Simulation summary

[LDA] Y2NP (space group R-3m), ε_[1-100] = +1.6%, uniaxial: density of states within about 0.2 eV of the Fermi level = 0.132 states/eV per atom
[vdW-DF-cx] Pd2Pt2GeSi3 (space group Pm), same cell size and shape as Pd2Ni2GeSi3: density of states within about 0.2 eV of the Fermi level = 0.265 states/eV per atom
[PBE] elpasolite K2NaAlF6: calculated smallest direct gap = 6.850 eV
[PBE] body-centered cubic Na, under 2 GPa: density = 1.227 g/cm³, mean distance to the nearest neighbour = 3.431 Å, shortest distance from Na to its first shell of neighbours = 3.431 Å, longest distance from Na to its first shell of neighbours = 3.431 Å, change in volume = -16.73 % [experimental value: Na (Im-3m) at ambient pressure: density = 966 kg/m³, or 0.966 g/cm³]
[AM05] NiRuAl5 (space group R3m): density of states within about 0.2 eV of the Fermi level = 0.464 states/eV per atom
[r²SCAN] SrCaSn2O6 (space group Fm-3m): energy of formation = -2.39 eV per atom
[MACE-MPA-0 (machine-learned potential)] HfTiNb2N4 (space group P2/m), (001) plane strained biaxially by +0.75%: energy relative to the unstrained cell = 1.177 meV/atom, mean in-plane stress, positive in tension = 2.259 GPa
[PBEsol] MnFePt2 (space group I-4m2) (remark: not the ground state): net moment = 1.82 μB per atom
[r²SCAN] Sn3Ge5 (space group Pm), +1% biaxial strain in the (001) plane, other dimensions held: calculated band gap = 0.00 eV
[r²SCAN] InBi (space group P6_3/mmc) (remark: doubtful): density of states within about 0.2 eV of the Fermi level = 0.508 states/eV per atom
[PET-OMAD-S (machine-learned potential)] Ge3Si (space group R3m), -2% biaxial strain in the (10-10) plane: lowest optical phonon at the zone centre (negative if imaginary) = 60.87 cm⁻¹
[r²SCAN] BaTiO3 (space group Amm2), +3.6% biaxial strain in the (001) plane: calculated band gap = 2.43 eV [experimental value: BaTiO3 (P4mm): band gap = 3.2 eV (undoped)]
[PBE] NbTiSi2 (space group P-6m2): density = 5.236 g/cm³, mean distance to the nearest neighbour = 2.679 Å, lattice constant a = 2.941 Å, lattice constant c = 8.339 Å, mean distance from the Nb site to its 6 nearest neighbours = 2.707 Å
[PBE] NiMoP2 (space group P63/mmc): lattice constant a = 3.350 Å, lattice constant c = 11.17 Å, density = 6.625 g/cm³, mean distance to the nearest neighbour = 2.348 Å, shortest distance from P to its first shell of neighbours = 2.307 Å, longest distance from P to its first shell of neighbours = 2.469 Å
[PBE+U] Gd5Pd3Ni6As7 (space group P-6): energy of formation = -0.81 eV per atom
[r²SCAN] AsNbO4 (space group Pnna): energy of formation = -2.16 eV per atom